First-principles data

compound, space group, case, theory, result
HgPbO3, R-3, "(11-20) surface, 5.8 Å film", MS1, electron affinity (EA) 5.96 eV
Mg2ScTi3S8, R-3m, "As substituting for S (next to 1 Mg and 3 Ti), 1 in 16", r2SCAN, cell parameter a 7.258 Å; unit-cell parameter c 18.52 Å; mean dopant-site bond length (CN = 4) 2.528 Å; atomic volume change ΔΩ/Ω0 1.079 %
Ca2Ni4Al3Ga, #21, -, r2SCAN, density of states within about 0.4 eV of the Fermi energy 0.539 states/eV per atom
SrAgCuGe2, #119, "V_Sr^0, 25 atoms/cell", HSE06, density of states within about 0.4 eV of the Fermi energy 0.332 states/eV per atom